At the G0W0@ωB97X-D3(BJ)//ωB97X-D3(BJ) level, gaseous TeCl(NH2) (name: amidochlorotellurium) (remark: not checked against measurements) shows an electron binding energy of occupied level 2, numbered downward from the highest with degenerate levels taken together of 10.7 eV, an electron binding energy of occupied level 3, numbered downward from the highest with degenerate levels taken together of 11.5 eV, an electron binding energy of occupied level 4, numbered downward from the highest with degenerate levels taken together of 12.0 eV, an electron binding energy of occupied level 5, numbered downward from the highest with degenerate levels taken together of 12.7 eV, an electron binding energy of occupied level 6, numbered downward from the highest with degenerate levels taken together of 14.5 eV and an electron binding energy of occupied level 7, numbered downward from the highest with degenerate levels taken together of 17.4 eV.